First-principles data

Within WC, zinc-blende GeSi (+0.5% biaxial strain in the (111) plane) is found to have a V/N of 21.6 Å^3/atom.
Within DFT-PBEsol, Na2TaBiO6 [R3] (+1.6% biaxial strain in the (0001) plane) is found to have a wavenumber of the lowest-lying optical phonon at the Brillouin zone centre (negative if imaginary) of 53.12 cm-1, an average high-frequency dielectric constant of 6.222 and an isotropically averaged refractive index n(λ → ∞) of 2.494.
Within r2SCAN+D4, CGa2S [I-42d, tetragonal] (-3.6% biaxial strain in the (100) plane, other dimensions held) is found to have a calculated direct band gap of 1.791 eV.
Within SevenNet-0 (machine-learned potential), BaCoIn3 [Pm-3m, cubic] (remark: without LO-TO splitting) is found to have a highest phonon wavenumber at q = 0 (without LO–TO splitting) of 207 cm-1.
AlZn3 [P-6m2, hexagonal] was studied in DFT (r2SCAN), where its calculated energy band gap equals 0.00 eV.
Within DFT (r2SCAN), CN5Nb5Ti [P3m1, trigonal] is found to have a density ρ of 7.632 g/cm^3, an average distance from each atom to its closest neighbor of 2.210 angstrom, a lattice parameter a of 2.962 angstrom, a cell parameter along the c axis of 17.02 angstrom and an average of the 6 shortest interatomic distances from the Ti site of 2.184 angstrom.
Within HSE06+D3(BJ), Br8MgPb2Zn [C2/m, monoclinic] (-4.5% uniaxial strain along [010], other dimensions held) (remark: without LO-TO splitting) is found to have a highest phonon wavenumber at q = 0 (without LO–TO splitting) of 256 cm-1.
Ag2AuC6LiNa2 [C2, monoclinic] was studied in HISS (remark: doubtful), where its effective mass of electrons equals 0.39 m0.